GeCl<sub>4</sub> adsorbate on a fluorinated m-HfO<sub>2</sub>(-111) slab, 18.3 F atoms/nm², molecular adsorbate, areal density 0.76 nm⁻² by rev-vdW-DF2//r²SCAN+rVV10 (remark: not checked against measurements; the surface is metastable, as it has a lower form) => E<sub>ads</sub> (negative for stable adsorption) -0.36 eV